First-principles data

Task: estimate the DFT (r2SCAN) result for Al3GaMn4 (space group Pmmm, No. 47).
Answer: ħω_p 3.74 eV, Fermi velocity vF (rms) 4.57 ×10⁵ m/s, bulk resistivity × electron mean free path 17.5 ×10⁻¹⁶ Ω m², minimum plasma frequency 2.64 eV, largest intraband plasma frequency 5.14 eV and ρλ along the most favorable axis 10.2 ×10⁻¹⁶ Ω m²

Q: What does DFT (r2SCAN) give for Pt5B (space group P21/c)?
A: The resistivity × MFP, worst axis is 10.7 ×10⁻¹⁶ Ω m².

Q: What does r2SCAN+U give for AcMn2NaF8 (space group I-4, No. 82)?
A: The Mn spin moment magnitude (with SOC) is 4.18 Bohr magnetons.

Task: estimate the DFT (r2SCAN) result for Pd6Sc5Y (space group Cmmm, No. 65).
Answer: CIELAB lightness 72, CIE a* 8, b* value 24 and C* 25

Task: estimate the DFT (r2SCAN) result for Rb5F6 (space group C2/m).
Answer: electronic DOS at the Fermi energy 1.12 per eV per atom

Task: estimate the DFT (r2SCAN) result for Ni4LaAs2 (space group R-3m, No. 166).
Answer: mean interband ε″ (800–2500 nm) 32

Q: What does r2SCAN+rVV10 shifted to the HSE06 gap give for NpRb2I5Cl (space group I4mm, No. 107)?
A: The zero-frequency electronic refractive index is 1.99, the optical dielectric constant is 3.95, the index of refraction n for 589 nm light is 2.16, the Δn(λ → ∞) is 0.016, the Δn(589 nm) is 0.025 and the optical absorption edge at 1 μm⁻¹ (direct transitions only) is 2.25 eV.

Q: What does DFT (r2SCAN) give for IrTcHf2 (space group Fm-3m, No. 225)?
A: The CIELAB lightness is 78, the CIE a* is -1, the b* value is 5 and the C* is 5.